Calculated properties

Methanesulfonic acid adsorbed on amorphous Si3N4 with 4.3 NH2 and 4.3 NH per nm² (1.16 nm² cell) was studied in transition-state theory on r2SCAN+rVV10 (remark: not checked against measurements; one patch of a glass that a learned potential made; the slab has a lower form), where its Arrhenius activation energy of molecular desorption (250 °C) equals 1.05 eV, its log10 of the prefactor of molecular desorption in s⁻¹ (250 °C) equals 17.5, its log10 of the rate constant of molecular desorption in s⁻¹ (150 °C) equals 4.9, its log10 of the rate constant of molecular desorption in s⁻¹ (250 °C) equals 7.3, its log10 of the rate constant of molecular desorption in s⁻¹ (350 °C) equals 9.0 and its log10 of the rate constant of molecular desorption in s⁻¹ (450 °C) equals 10.1.